DFT results

crystal  space group  system  method  remark  result
ordered Hf0.5Zr0.5O2  No. 7  Ga–C defect pair (Ga_Hf–C_O), polar orthorhombic phase, Hf and Zr in alternate (001) planes, charge 0, spin 1/2, on the O site with 2 Hf and 1 Zr at a mean 2.11 Å, about C1 symmetry, nucleus: O with 1 Ga at 1.95 Å and 2 Zr at 2.02 to 2.10 Å, 2.96 Å from the atom with the most spin  PBEsol on HSE06 geometries  this charge is never the stable one; the sign means little, as η is near 1  C_Q(¹⁷O) 1.44 MHz
alpha-quartz GeO2  No. 152  H–H defect pair (H_i–H_i), charge +1, spin 1/2, about C1 symmetry, nucleus: O with 2 Ge at 1.73 to 1.74 Å, 1.74 Å from the atom with the most spin  r²SCAN on HSE06 geometries  this charge is never the stable one  C_Q(¹⁷O) -8.16 MHz; net spin within the atom's Voronoi cell 0.049 electrons
rutile TiO2  No. 136  Ti-site Rh (Rh_Ti), charge +2, spin 3/2, about C2 symmetry, nucleus: O with 3 Ti at 1.94 to 1.99 Å, 3.44 Å from the atom with the most spin, mean of 2 alike  PBEsol on HSE06 geometries  the ground state is unsure; the sign means little, as η is near 1  C_Q(¹⁷O) -1.04 MHz
alpha-Al2O3  R-3c  Ir on Al's site, charge -1, spin 1/2, about C1 symmetry, nucleus: O with 3 Al at 1.77 to 1.89 Å and 1 Ir at 2.20 Å, 2.2 Å from the atom with the most spin  r²SCAN on HSE06 geometries  -  C_Q(¹⁷O) 2.11 MHz; net spin within the atom's Voronoi cell 0.108 electrons
m-HfO2  -  Zr–Ti defect pair (Zr_Hf–Ti_Hf), charge -2, spin 1, about C1 symmetry, nucleus: O with 1 Zr at 1.96 Å, 1 Hf at 2.05 Å and 1 Ti at 2.14 Å, 2.14 Å from the atom with the most spin  r²SCAN on HSE06 geometries  -  C_Q(¹⁷O) -0.53 MHz; net spin within the atom's Voronoi cell 0.038 electrons
monoclinic ZrO2  -  Si–C defect pair (Si_Zr–C_O), charge -1, spin 1/2, on the O site with 4 Zr at a mean 2.21 Å, about C1 symmetry, nucleus: O with 3 Zr at 2.07 to 2.13 Å, 2.58 Å from the atom with the most spin  r²SCAN on HSE06 geometries  this charge is never the stable one  C_Q(¹⁷O) 1.37 MHz; net spin within the atom's Voronoi cell 0.075 electrons
alpha-quartz SiO2  No. 154  P–Ga defect pair (P_Si–Ga_Si), charge +1, spin 1/2, about C1 symmetry, nucleus: O with 2 Si at 1.59 to 1.64 Å, 2.59 Å from the atom with the most spin  r²SCAN on HSE06 geometries  HSE06, which gave the structure, may spread the hole too far  C_Q(¹⁷O) -4.83 MHz; net spin within the atom's Voronoi cell 0.045 electrons